Q: What does HSE06 give for the Sc 2p3/2 core level of ScPd₂In₄ (space group P4/mmm)?
A: The binding energy from the Fermi level is 397.91 eV.

Task: estimate the r²SCAN result for the Al 2p core level of inverse perovskite Ti₃AlN (reference: aluminium, in space group 225).
Answer: binding energy from the Fermi level 72.10 eV, binding energy shift -0.60 eV, initial state part of the shift -0.84 eV and screening part of the shift 0.24 eV

Task: estimate the r²SCAN result for the V 2p core level of A15 V₃Pt (space group Pm3̄n) (reference: vanadium, in space group 229).
Answer: binding energy from the Fermi level 512.58 eV, binding energy shift 0.48 eV, initial state part of the shift 0.52 eV and screening part of the shift -0.04 eV

Q: What does r²SCAN give for the N 1s core level of Ti4CN3 (space group Pm-3m) (reference: TiN, in space group 225)?
A: The binding energy from the Fermi level is 397.04 eV, the binding energy shift is -0.13 eV, the initial state part of the shift is -0.10 eV and the screening part of the shift is -0.03 eV.

Q: What does HSE06 give for the Ge 3d5/2 core level of Zr5Ge3 (space group P63/mcm)?
A: The binding energy from the Fermi level is 28.25 eV.

Task: estimate the r²SCAN result for the Sn 3d core level of CoSn₂ (space group I4/mcm) (reference: white tin, in space group 141).
Answer: binding energy from the Fermi level 485.17 eV, binding energy shift 0.27 eV, initial state part of the shift 0.09 eV and screening part of the shift 0.19 eV

Q: What does r²SCAN give for the Fe 2p core level of oP10-FeB₄ (reference: LaFePO, in space group 129)?
A: The binding energy from the Fermi level is 708.04 eV, the binding energy shift is 1.24 eV, the initial state part of the shift is 1.21 eV and the screening part of the shift is 0.03 eV.

Task: estimate the r²SCAN result for the Sb 3d core level of skutterudite PrRu₄Sb₁₂ (reference: antimony, in space group 166).
Answer: binding energy from the Fermi level 527.27 eV, binding energy shift -0.93 eV, initial state part of the shift -0.99 eV and screening part of the shift 0.06 eV

Task: estimate the r²SCAN result for the Cr 2p core level of CrIr₃ (space group Pm3̄m) (reference: chromium, in space group 229).
Answer: binding energy from the Fermi level 573.56 eV, binding energy shift -0.70 eV, initial state part of the shift -0.38 eV and screening part of the shift -0.32 eV

Task: estimate the r²SCAN result for the Al 2p core level of η2-CuAl (reference: aluminium, in space group 225).
Answer: binding energy from the Fermi level 72.79 eV, binding energy shift 0.09 eV, initial state part of the shift -0.10 eV and screening part of the shift 0.19 eV

Q: What does r²SCAN give for the Ga 2p core level of Hf5Ga3 (space group P63/mcm) (reference: gallium, in space group 64)?
A: The binding energy from the Fermi level is 1115.31 eV, the binding energy shift is -1.09 eV, the initial state part of the shift is -0.98 eV and the screening part of the shift is -0.11 eV.

Task: estimate the HSE06 result for the Si 2p3/2 core level of Ta₃SiN₄ (space group Pm3̄m).
Answer: binding energy from the Fermi level 101.33 eV

Task: estimate the r²SCAN result for the Ni 2p core level of NiAl3 (space group Pnma) (reference: NiAl, in space group 221).
Answer: binding energy from the Fermi level 853.47 eV, binding energy shift 0.67 eV, initial state part of the shift 0.56 eV and screening part of the shift 0.10 eV

Task: estimate the r²SCAN result for the Cu 2p core level of Ca3Cu8Sn4 (space group P63mc) (reference: copper, in space group 225).
Answer: binding energy from the Fermi level 933.03 eV, binding energy shift 0.33 eV, initial state part of the shift 0.17 eV and screening part of the shift 0.16 eV

Task: estimate the r²SCAN result for the Nb 3d core level of ordered Hf₀.₂₅Zr₀.₇₅Nb₂ (space group R3m) (reference: niobium, in space group 229).
Answer: binding energy from the Fermi level 202.06 eV, binding energy shift -0.24 eV, initial state part of the shift -0.23 eV and screening part of the shift -0.01 eV

Q: What does r²SCAN give for the Ti 2p core level of TiNiPtZn (space group I4̄m2) (reference: titanium, in space group 194)?
A: The binding energy from the Fermi level is 454.54 eV, the binding energy shift is 0.74 eV, the initial state part of the shift is 0.75 eV and the screening part of the shift is -0.01 eV.

Task: estimate the HSE06 result for the Sb 3d5/2 core level of YPd2Sb (space group Fm-3m).
Answer: binding energy from the Fermi level 525.64 eV

Q: What does r²SCAN give for the Ba 3d core level of C14 Laves phase BaMg₂ (reference: barium, in space group 229)?
A: The binding energy from the Fermi level is 780.02 eV, the binding energy shift is -0.48 eV, the initial state part of the shift is -0.53 eV and the screening part of the shift is 0.05 eV.

Task: estimate the r²SCAN result for the S 2p core level of Zr₇S₁₂ (space group P1̄) (reference: 2H-TaS2, in space group 194).
Answer: binding energy from the Fermi level 161.66 eV, binding energy shift 0.85 eV, initial state part of the shift 0.71 eV and screening part of the shift 0.13 eV

Task: estimate the r²SCAN result for the B 1s core level of orthorhombic CrB (reference: ZrB2, in space group 191).
Answer: binding energy from the Fermi level 187.68 eV, binding energy shift -0.22 eV, initial state part of the shift -0.10 eV and screening part of the shift -0.12 eV

Task: estimate the r²SCAN result for the Si 2p core level of Ti₃SiC₂ (space group P6₃/mmc) (reference: silicon, in space group 227).
Answer: binding energy from the Fermi level 98.74 eV, binding energy shift -0.05 eV, initial state part of the shift 0.45 eV and screening part of the shift -0.50 eV

Task: estimate the r²SCAN result for the As 3d core level of Ni4SnAs3 (space group Imm2) (reference: arsenic, in space group 166).
Answer: binding energy from the Fermi level 40.95 eV, binding energy shift -0.75 eV, initial state part of the shift -0.45 eV and screening part of the shift -0.30 eV

Task: estimate the r²SCAN result for the Ge 3d core level of MnFeGe (space group P3̄m1) (reference: germanium, in space group 227).
Answer: binding energy from the Fermi level 28.84 eV, binding energy shift -0.52 eV, initial state part of the shift -0.16 eV and screening part of the shift -0.37 eV

Task: estimate the r²SCAN result for the Ni 2p core level of L12 Ni₃Pt (reference: NiAl, in space group 221).
Answer: binding energy from the Fermi level 851.97 eV, binding energy shift -0.83 eV, initial state part of the shift 0.08 eV and screening part of the shift -0.91 eV